Computed values

We ran Boltzmann transport at a constant relaxation time (r2SCAN's bands fitted to HSE06's, with spin-orbit coupling) on BiInSe3 (R3m) (temperature: 600, bands: hse06, doping: 19) and found that its Seebeck coefficient at 600 K and a hole concentration of 10¹⁹ cm⁻³ in the constant relaxation time approximation is 299 uV/K, its conductivity effective mass m*c for 10¹⁹ cm⁻³ p-type doping at 600 K is 0.46 m0, its p-type complexity factor Nv*K* at 600 K and p = 10¹⁹ cm⁻³ is 1.2, its (S²σ)_max for hole doping (CRTA, τ = 10 fs, T = 600 K) is 18.6 μW/(cm K²), its (S²σ)_max for hole doping along the highest-PF axis (CRTA, τ = 10 fs, T = 600 K) is 29.6 μW/(cm K²) and its p-type PF_best/PF_worst at 600 K and the optimal doping for the best axis is 3.0. We ran phonons alone in r2SCAN, at 300 K on hexagonal Er3CuAl3Ge2 (No. 189) and found that its electron mean free path λ at 300 K (r2SCAN) is 6.3 nm. When tetragonal Na2HgSiTe4 (No. 121) is calculated with r2SCAN, the E_form is -0.5 eV/atom. We ran Boltzmann equation in the hybrid HSE06 on monoclinic NiTeO4 (No. 14) (remark: without scattering by spins) and found that its max/min LTC anisotropy at 300 K (DFT-HSE06 + BTE) is 1.77, its κL along the lowest-κ direction at 300 K (HSE06, BTE) is 14.98 W/m-K, its average lattice thermal conductivity at 300 K from the Boltzmann transport equation (HSE06) is 19.47 W/m-K and its HSE06 mean lattice thermal conductivity κ_lat at 300 K including boundary scattering in 20 nm grains is 6.4 W/m-K. When tetragonal Au4Al3 (No. 139) is calculated with time-dependent r2SCAN, the TDDFT principal electron energy-loss peak position is 20.0 eV. We ran r2SCAN+U on monoclinic ScV2O6 (No. 8) and found that its bulk modulus is 47 GPa. We ran r2SCAN on cubic AlTi4Se8 (No. 216) and found that its net spin moment is 0.0 μB per atom. When the trigonal YTiSbO6 (10-11) surface (No. 149) is calculated with r2SCAN, the surface formation energy is 1.1 J/m^2. When orthorhombic K5AsS4Br2 (No. 38) is calculated with DD-RSH-CAM with spin-orbit coupling, the calculated E_gap is 5.2 eV. When CuAu-ordered InGaSb2 (No. 115) is calculated with r2SCAN, the shear elastic modulus is 27 GPa and the elastic modulus (E) is 69 GPa. When MgAlSi (Pnma) is calculated with r2SCAN, the TDDFT absorption depth at 30.4 nm is 498.2 nm, the TDDFT absorption depth at 58.4 nm is 178.7 nm, the TDDFT reflectance at 30.4 nm is 0.08 %, the TDDFT reflectance at 58.4 nm is 2.8 % and the absorption length ratio L_abs(30.4 nm)/L_abs(58.4 nm) is 2.8. When Zr2Ni3P3 (Pnma) is calculated with r2SCAN, the highest Γ-point phonon frequency without LO–TO splitting is 424 cm-1, the minimum optical vibrational frequency is 86 cm-1 and the RMS phonon frequency is 252.1 cm-1.